Simulation summary

r²SCAN gives Au_Pd in In1 Pd2 Pt1 [P4/mmm] (doped with 25% gold) a density of states N(E) averaged over approximately EF ± 0.4 eV of 0.525 states/eV per atom.